1. rubidium hydrogen sulfide(11-20) slab (#160), 15.5 Å thick: DFT (PBEsol) (remark: doubtful: this method may have relaxed the cell to another structure than the given one) CBM depth below vacuum 1.55 eV
2. InGa3P2As2 (#38), Sn substituting for As, 1 out of 8: HSE06 hybrid DFT (remark: doubtful) cell spin magnetic moment 0.000 μ_B, maximum local spin moment 0.000 μ_B
3. Cs5F4Cl(100) slab (#12), 12.5 Å thick: EV93 CBM depth below vacuum 1.06 eV
4. Sc6PtTe2 (P31m), neutral Pt-on-Te antisite, 27-atom cell: HSE06 hybrid DFT electronic density of states near the Fermi level (within about 0.4 eV) 0.828 states/eV per atom
5. ordered TaSi0.5Ge1.5 (#38): HSE06 hybrid DFT enthalpy of formation -0.27 eV/atom
6. neptunium selenide Np3Se4 (#220), P substituting for Se, 12.5% P doping: PBEsol+SOC electronic density of states near the Fermi level (within about 0.4 eV) 2.219 states/eV per atom, cell spin magnetic moment 22.13 μ_B, maximum local spin moment 3.507 μ_B, highest atom-resolved orbital moment mL in absolute value 3.031 μ_B
7. strontium iridium cobalt oxide SrIrCoO6 (#149), neutral O vacancy, 27 atoms per supercell: r2SCAN meta-GGA electronic density of states near the Fermi level (within about 0.4 eV) 0.556 states/eV per atom
8. Fe8Pt intermetallic (#139): DFT (PBEsol) frequency of the lowest Γ-point optical mode (negative values denote imaginary frequencies) 100.4 cm⁻¹
9. TiNi4Cu intermetallic (#216), Hf substituting for Ti, 1 out of 4: r2SCAN+SOC substitution energy -0.65 eV
10. TaNi6Cu5 intermetallic (#10), (001) slab, 6.1 Å thick: HSE06 hybrid DFT work function 4.58 eV
11. HfPt2Ni (P4/mmm), Ta substituting for Hf, 1 in 8: DFT (PBEsol) electronic density of states near the Fermi level (within about 0.4 eV) 0.477 states/eV per atom
12. In2Ga2P3As(11-20) slab (#156), 6.0 Å thick: r2SCAN meta-GGA CBM depth below vacuum 4.36 eV